Calculated properties

Task: estimate the transition-state theory on r2SCAN+rVV10 result for the reaction Si-O + NH3 → Si-NH2 + H-O of one molecule with one Si-O bond in glassy Hf2Si2O5N2 (at a representative 1.59 Å Si–O bond, attacked Si coordinated by 4 O, leaving O by 1 Si and 1 Hf, Si–O–Hf angle 129°) (remark: not checked against measurements; a learned potential made the glass; other bonds change too; may be several orders of magnitude too high; the search is unsure in glasses with a metal; the highest of 2 saddles; includes the molecule's move from another atom, where it may react more easily; a higher saddle may lie on the way; no tunnelling or back reaction).
Answer: log10 of the rate constant in s⁻¹ (once the molecule is beside the bond, 25 °C) -12.6